* CaIn2O4 (calcium indium oxide) (P21/m, no. 11): r²SCAN low-frequency dielectric constant 13.7
* Hg4 S1 Se4 Zn1 (R3m, no. 160): MACE-MPA-0 (machine-learned potential) enthalpy of formation -0.28 eV per atom